DFT results

Ge5Si2C (space group P3m1); DFT (PBEsol); unit cell dimension a: 3.782 Å; unit-cell parameter c: 12.54 Å
chalcopyrite AgInSe2 (space group #122), Zn substituting for Ag, 12.5% Zn-doped; r2SCAN meta-GGA; unit cell dimension a: 6.112 Å; unit-cell parameter c: 12.01 Å; average of the 4 shortest interatomic distances from the doping site: 2.509 Å; change in cell volume per atom: -0.064 %
CdHgS2 (space group Cm), Mn substituting for Cd, under +0.8% of biaxial strain in the (10-10) plane, 25% Mn; DFT (PBEsol); unit cell dimension a: 6.998 Å; unit-cell edge length b: 4.183 Å; unit-cell parameter c: 6.805 Å; average of the 4 shortest interatomic distances from the doping site: 2.401 Å; change in cell volume per atom: -1.804 %
MnNiTe2 (space group #164); DFT (PBE); unit cell dimension a: 4.065 Å; unit-cell parameter c: 5.701 Å; volumetric mass density: 7.509 g/cm3; nearest-neighbor distance averaged over all atoms: 2.725 Å; shortest nearest-neighbor distance: 2.703 Å